Bi2OSe2 [C2/m] by r2SCAN+rVV10 → maximum directional lattice thermal conductivity at 300 K from the Boltzmann transport equation with r2SCAN 4.08 W/mK
LTT La<sub>2</sub>CoO<sub>4</sub>, temperature: 300, grain: 50 by r2SCAN (remark: without scattering by spins) → maximum directional lattice thermal conductivity at 300 K from the Boltzmann transport equation with r2SCAN 2.46 W/mK, Tr(κ<sub>L</sub>)/3 of the isotopically pure material at 300 K (BTE, r2SCAN functional) 2.44 W/mK, lattice thermal conductivity along the a axis at 300 K from the Boltzmann transport equation with r2SCAN 2.46 W/mK, lattice thermal cond. κ<sub>latt</sub> ∥ b (T = 300 K, r2SCAN, Boltzmann eq.) 2.46 W/mK, c-axis lattice thermal conductivity at 300 K from the Boltzmann transport equation with r2SCAN 2.37 W/mK
CuMg2InSe4 [Cm] by r2SCAN+rVV10 → maximum directional lattice thermal conductivity at 300 K from the Boltzmann transport equation with r2SCAN 4.51 W/mK
FeAs4 [C2/m] by r2SCAN → maximum directional lattice thermal conductivity at 300 K from the Boltzmann transport equation with r2SCAN 28.94 W/mK
S2 Se1 Zn3 [Cc] by r2SCAN → maximum directional lattice thermal conductivity at 300 K from the Boltzmann transport equation with r2SCAN 19.39 W/mK
O8 Pb1 Sn3 [Immm] by r2SCAN → maximum directional lattice thermal conductivity at 300 K from the Boltzmann transport equation with r2SCAN 31.11 W/mK
Cd1 Cs1 Er1 Te3 [Cmcm] by r2SCAN+rVV10 → maximum directional lattice thermal conductivity at 300 K from the Boltzmann transport equation with r2SCAN 1.63 W/mK
Al2CO [R-3m] by r2SCAN → maximum directional lattice thermal conductivity at 300 K from the Boltzmann transport equation with r2SCAN 18.24 W/mK
Ba6 O8 Th1 [Fm-3m] by r2SCAN → maximum directional lattice thermal conductivity at 300 K from the Boltzmann transport equation with r2SCAN 1.58 W/mK
As1 Ca2 I1 [R-3m] by r2SCAN+rVV10 → maximum directional lattice thermal conductivity at 300 K from the Boltzmann transport equation with r2SCAN 2.87 W/mK
Cu1 Ga1 S1 Te1 [Cc] by r2SCAN → maximum directional lattice thermal conductivity at 300 K from the Boltzmann transport equation with r2SCAN 8.98 W/mK, r2SCAN gain in phonon thermal conductivity at 300 K with all elements monoisotopic 1.32 %
S1 Sc2 Si1 [I4<sub>1</sub>/amd], temperature: 300, grain: 20 by r2SCAN+rVV10 (remark: without scattering by electrons; metallic, and in good metals electrons carry most of the heat; the lattice part leaves out scattering by electrons, so may be too high) → maximum directional lattice thermal conductivity at 300 K from the Boltzmann transport equation with r2SCAN 33.50 W/mK, Tr(κ<sub>L</sub>)/3 of the isotopically pure material at 300 K (BTE, r2SCAN functional) 30.19 W/mK, lattice thermal conductivity along the a axis at 300 K from the Boltzmann transport equation with r2SCAN 33.50 W/mK, lattice thermal cond. κ<sub>latt</sub> ∥ b (T = 300 K, r2SCAN, Boltzmann eq.) 33.50 W/mK, c-axis lattice thermal conductivity at 300 K from the Boltzmann transport equation with r2SCAN 22.91 W/mK
Cd2 Hg1 Te3 [Cc] by r2SCAN+rVV10 → maximum directional lattice thermal conductivity at 300 K from the Boltzmann transport equation with r2SCAN 0.94 W/mK
Mg1 P2 Zn2 [P-3m1] by r2SCAN → maximum directional lattice thermal conductivity at 300 K from the Boltzmann transport equation with r2SCAN 3.81 W/mK
Ag3 Hg2 In3 Te8 [P-4] by r2SCAN+rVV10 → maximum directional lattice thermal conductivity at 300 K from the Boltzmann transport equation with r2SCAN 0.74 W/mK
Be1 Hg1 Se2 [I-42d] by r2SCAN → maximum directional lattice thermal conductivity at 300 K from the Boltzmann transport equation with r2SCAN 1.55 W/mK
Sc1 Se2 [C2/m] by r2SCAN → maximum directional lattice thermal conductivity at 300 K from the Boltzmann transport equation with r2SCAN 7.65 W/mK
Y3ScO6 [R-3] by r2SCAN → maximum directional lattice thermal conductivity at 300 K from the Boltzmann transport equation with r2SCAN 12.61 W/mK
Hf3 O8 Sn1 [P1], temperature: 300 by r2SCAN → maximum directional lattice thermal conductivity at 300 K from the Boltzmann transport equation with r2SCAN 7.67 W/mK, Tr(κ<sub>L</sub>)/3 of the isotopically pure material at 300 K (BTE, r2SCAN functional) 6.91 W/mK, 4-phonon to total scattering rate ratio for heat-carrying modes (phonon BTE, r2SCAN, 300 K) 4.5 %, phonon mean free path at which the normalized cumulative κ<sub>L</sub> reaches 0.5 (BTE with r2SCAN, T = 300 K) 44.5 nm, lattice thermal conductivity along the a axis at 300 K from the Boltzmann transport equation with r2SCAN 7.42 W/mK, lattice thermal cond. κ<sub>latt</sub> ∥ b (T = 300 K, r2SCAN, Boltzmann eq.) 7.37 W/mK
Ge1 Hg2 P4 Si1 [I-4] by r2SCAN → maximum directional lattice thermal conductivity at 300 K from the Boltzmann transport equation with r2SCAN 2.63 W/mK
Ca2 Cd1 Hg1 Se4 [I-42m] by r2SCAN+rVV10 → maximum directional lattice thermal conductivity at 300 K from the Boltzmann transport equation with r2SCAN 0.97 W/mK
Sr2HfO4 [Pbam] by r2SCAN → maximum directional lattice thermal conductivity at 300 K from the Boltzmann transport equation with r2SCAN 10.48 W/mK
BaSnS2 [P21/c] by r2SCAN+rVV10 → maximum directional lattice thermal conductivity at 300 K from the Boltzmann transport equation with r2SCAN 1.86 W/mK
Mg1 N2 Ti1 [P2/c], temperature: 300 by r2SCAN → maximum directional lattice thermal conductivity at 300 K from the Boltzmann transport equation with r2SCAN 6.94 W/mK, Tr(κ<sub>L</sub>)/3 of the isotopically pure material at 300 K (BTE, r2SCAN functional) 5.65 W/mK, 4-phonon to total scattering rate ratio for heat-carrying modes (phonon BTE, r2SCAN, 300 K) 24.8 %, phonon mean free path at which the normalized cumulative κ<sub>L</sub> reaches 0.5 (BTE with r2SCAN, T = 300 K) 3.0 nm, lattice thermal conductivity along the a axis at 300 K from the Boltzmann transport equation with r2SCAN 4.35 W/mK, lattice thermal cond. κ<sub>latt</sub> ∥ b (T = 300 K, r2SCAN, Boltzmann eq.) 5.89 W/mK
AgCdGaTe3 [Cm] by r2SCAN → maximum directional lattice thermal conductivity at 300 K from the Boltzmann transport equation with r2SCAN 2.22 W/mK
Cu2MgGeTe4 [I-42m] by r2SCAN → maximum directional lattice thermal conductivity at 300 K from the Boltzmann transport equation with r2SCAN 6.81 W/mK
Ca1 Sn1 Sr1 [Pnma] by r2SCAN+rVV10 → maximum directional lattice thermal conductivity at 300 K from the Boltzmann transport equation with r2SCAN 2.44 W/mK
Cd1 Cu2 Ge1 S3 Te1 [Cm] by r2SCAN → maximum directional lattice thermal conductivity at 300 K from the Boltzmann transport equation with r2SCAN 3.93 W/mK
Cu2 Se4 Si1 Zn1 [Pmn2<sub>1</sub>] by r2SCAN → maximum directional lattice thermal conductivity at 300 K from the Boltzmann transport equation with r2SCAN 5.44 W/mK
Be1 Te2 Zn1 [I-42d], temperature: 300 by r2SCAN+rVV10 → maximum directional lattice thermal conductivity at 300 K from the Boltzmann transport equation with r2SCAN 17.11 W/mK, Tr(κ<sub>L</sub>)/3 of the isotopically pure material at 300 K (BTE, r2SCAN functional) 17.69 W/mK, 4-phonon to total scattering rate ratio for heat-carrying modes (phonon BTE, r2SCAN, 300 K) 9.8 %, phonon mean free path at which the normalized cumulative κ<sub>L</sub> reaches 0.5 (BTE with r2SCAN, T = 300 K) 201.8 nm, lattice thermal conductivity along the a axis at 300 K from the Boltzmann transport equation with r2SCAN 17.11 W/mK, lattice thermal cond. κ<sub>latt</sub> ∥ b (T = 300 K, r2SCAN, Boltzmann eq.) 17.11 W/mK
cubic ZnS by r2SCAN → maximum directional lattice thermal conductivity at 300 K from the Boltzmann transport equation with r2SCAN 36.06 W/mK, r2SCAN gain in phonon thermal conductivity at 300 K with all elements monoisotopic 12.5 %
LiScO2 [R-3m] by r2SCAN → maximum directional lattice thermal conductivity at 300 K from the Boltzmann transport equation with r2SCAN 6.03 W/mK